crystal, space group, system, functional, remark, DFT-RPBE energy of side-by-side CO2 dissociation products [eV]
La2 Pd6 Si1(0001) surface, R-3m, -, RPBE, "on (0001), C next to Pd, O to La and Pd", 1.03
Cu2 Ga1(11-20) surface, R3m, -, RPBE, "on the Cu2Ga side of (11−20), C next to Cu, O to Cu and Ga", 0.63
As2 Ir1 Ni1 Tb1(112) surface, P4/nmm, -, RPBE, "on (112), C next to Ir, O to Ni and Tb", -0.19
Cu1 N3 Ti4 Zn1(0001) surface, P3m1, -, RPBE, "on the Zn side of (0001), C next to Zn, O to Ti and Zn", 0.60
Cu2 Ni9 V3(010) surface, Cmmm, -, RPBE, "on (010), C next to Ni, O to Cu and Ni", 0.52
K1 Ni1 O1(010) surface, Fmmm, -, RPBE, "on (010), C next to Ni and O, O to K and Ni", 0.86
YPt2Cu6Au4, Immm, (011) surface, RPBE, "on the Au side of (011), nearest to Cu and Pt", 0.89
Ni1 Zn2(012) surface, Pnma, -, RPBE, "on (012), nearest to Ni", -0.40
Pd7PtIn2Al2, Pm, (210) surface, RPBE, "on the Pd2PtInAl side of (210), C next to Pt, O to Al and In", -0.34